First-principles data

Task: estimate the r2SCAN+rVV10 result for the reaction Ru(tmm)(CO)3 → Ru(tmm)(CO)2* + CO (Ru(tmm)(CO)3 = tricarbonyl(trimethylenemethane)ruthenium) at a full inhibitor layer of (dimethylamino)trimethylsilane (bound by SiMe3(NMe2) + H* → SiC3H9* + C2H7N; 3.1 per nm²), less one molecule per cell, on hydroxylated monoclinic HfO2(-111), with 2.3 terminal OH and 2.3 bridging OH per nm² (1.31 nm² cell) (remark: not checked against measurements; the reference layer relaxed to a lower form).
Answer: transition-state energy (relative to the separated reactants) 1.84 eV, activation barrier (from the adsorbed state) 2.50 eV, shift of the transition-state energy by the inhibitor (inhibited less uninhibited surface, each at its best site) 1.30 eV, reaction energy (from the separated reactants to the adsorbed products) 1.66 eV and reaction energy (from the separated reactants to the separated products) 1.67 eV

Task: estimate the r2SCAN+rVV10 result for the reaction O-H* + Ru(EtCp)2 → O-Ru(EtCp)* + EtCpH (Ru(EtCp)2 = bis(ethylcyclopentadienyl)ruthenium) at a full inhibitor layer of (dimethylamino)dimethyl(3,3,3-trifluoropropyl)silane (bound by SiMe2(C2H4CF3)(NMe2) + H* → SiC5H10F3* + C2H7N; 2.1 per nm²), less one molecule per cell, on a-SiO₂ with an OH site density of 4.1 sites/nm² (cell footprint 1.45 nm²) (remark: not checked against measurements; from a constrained structure, not a true saddle; one patch of a glass that a learned potential made; the slab has a lower form).
Answer: transition-state energy (relative to the separated reactants) 1.40 eV and activation barrier (from the adsorbed state) 2.56 eV